First-principles data

FeSi₂, slab cut parallel to the (110) plane, about 8 Å thick / GAM / work function φ 4.69 eV